Q: What does r2SCAN on HSE06 geometries give for Zr on Al's site next to Zr on Al's site in wurtzite AlN (P63mc) (charge -1, spin 1/2, about Cs symmetry, nucleus: N with 3 Al at 1.87 to 1.88 Å and 2 Zr at 2.17 to 2.62 Å, 2.62 Å from the atom with the most spin)?
A: The ¹⁴N quadrupole coupling constant e²qQ/h is -1.01 MHz and the site spin magnetisation (Voronoi-cell integration) is 0.047 electrons.